Simulation summary

[HSE06] CrSiF6 [P-1], (010) face, terminated by F over 2 F, from the bulk band edges: electron affinity χ = 3.14 eV
[r²SCAN+rVV10 with HSE06 band edges] AuSeO3Cl [P-1], S atom occupying a Cl lattice site, Wyckoff site 2i, x = 0.27, y = 0.2, z = 0.43: no. of unpaired e⁻ (charge +1) = 0.00, no. of unpaired e⁻ (charge 0) = 1, no. of unpaired e⁻ (charge -1) = 0.00
[r2SCAN] Fe2Dy3Si3 [Cmcm], (021) face, terminated by Si over DyFe: workfunction = 2.57 eV
[PBE0] theta-Al2O3 [C2/m], N on O's site next to a vacancy of Al (remark: N_O–v_Al(+4) may not be converged; N_O–v_Al can rearrange into a lower defect): ε(4+/3+) − E_v = 0.84 eV
[r2SCAN] Sc0.754In0.246N [Fm-3m], random solid solution: heat of mixing = 26.9 meV per atom, interaction parameter Ω = 0.290 eV per shared site, density = 5.41 g/cm³, unit-cell volume increase over the Vegard value = 0.2 %
[HSE06] C [Fd-3m], Ce on C's site: ε(2+/+) − E_v = 0.70 eV, E_c − ε(2+/+) = 4.61 eV, ε(+/0) − E_v = 1.39 eV, E_c − ε(+/0) = 3.92 eV, ε(0/-) − E_v = 4.82 eV, E_c − ε(0/-) = 0.48 eV
[r2SCAN] YAsS [Pnma], neutral S vacancy defect, S-rich chemical potentials: defect formation energy without geometry optimisation = 4.72 eV, ΔM_net = 0.0 Bohr magnetons
[r²SCAN with HSE06 band edges] titanium dioxide(B), Cl atom occupying an O lattice site, Wyckoff site 4i, x = 0.13, y = 0, z = 0.5 (remark: further charges may be stable): ZPL (h⁺ capture at q = 0) = 3.93 eV, E_rel (h⁺ capture at q = 0) = 0.56 eV, mean energy of the phonons coupled to hole capture by a centre of charge 0 = 90 meV, lower limit of the Huang-Rhys parameter for hole capture at q = 0 = 6.2, classical NMP hole-capture barrier (initial charge state 0) = 5.09 eV, peak emission energy E_em for hole capture at charge 0 (if radiative) = 3.37 eV
[r2SCAN] Ta1.75Nb0.25O5 [C2/c], random solid solution: mean atomic volume = 12.0 Å³ per atom
[r2SCAN] AgScSnS4 [Imma], (011) surface, ending in half a plane of Sn over Ag: outward relaxation of surface Sn atoms relative to the slab center = -0.05 Å
[r²SCAN with HSE06 band edges] ZnMg2S3 [Cc], Li atom occupying a Mg lattice site, 4a (0, 0.08, 0), allowed μ_i giving the lowest defect ΔH_f: formation energy at the VBM for charge state +1 = 1.03 eV, formation energy at the VBM for charge state 0 = 1.10 eV, formation energy at the VBM for charge state -1 = 2.13 eV
[DD-RSH-CAM] Pt3Ca2O8 [R-3m], O vacancy defect, direct coordinates 0 0 0.1, Wyckoff symbol 6c (remark: further charges may be stable): ε(0/-) − E_v = 2.12 eV, E_c − ε(0/-) = 2.05 eV, ε(-/2-) − E_v = 2.60 eV, E_c − ε(-/2-) = 1.57 eV